{"compound": "ordered Sn₀.₆Si₀.₃Ge₀.₁", "space_group": "Cm", "method": "GGA-PBEsol", "energy of mixing from Sn3Si2 and Sn3Ge2 in the Imm2 structure [meV/atom]": 1.094}